Calculated properties

With GGA-PBEsol, we obtain for tetragonal Ga2 Ge1 Se1 in I-42d, #122 (at 2 GPa) a calculated E_g (direct) of 0.521 eV.